{"formula": "a-InGaZnO4 (cooling rate 270 K/ps)", "case": "In atom (neighbours O at 2.09, 2.10, 2.14, 2.23, 2.26 and 2.51 Å; nearest metal Ga at 2.99 Å; 2.77 Å from the defect) at interstitial H (charge +1; as a hydroxyl; nearest metals Ga at 2.3 Å, Zn at 2.5 Å, Zn at 2.7 Å, In at 2.8 Å and In at 3.5 Å)", "xc": "HSE06 ΔSCF on r2SCAN geometries", "remark": "not checked against measurements; a learned potential made the glass; includes a lasting rearrangement of the glass; without the cell's charged background, about 0.2 eV higher per unit of positive charge", "In 3d core-level binding energy shift relative to the In average in the defect-free film [eV]": 0.02}